DFT results

Compound  Space group  System  Theory  Result  experiment
orthorhombic sodium tungsten oxide Na3W2O7  Cmc21, no. 36  -  DFT (PBEsol)  volume 12.1 Å³ per atom  -
rhombohedral Tl3AsSe3 (thallium arsenic selenide)  R3m, no. 160  -  r2SCAN+rVV10  density 7.63 g/cm³; cohesive energy 2.97 eV/atom  density 7.83 g/cm³
tetragonal tantalum molybdenum nitride TaMo2N  P4/nmm, no. 129  -  r2SCAN meta-GGA  magnetic moment 0.00 μB per atom  -
rutile chromium dioxide  P42/mnm, no. 136  (001) facet  r2SCAN meta-GGA  work function 7.13 eV  -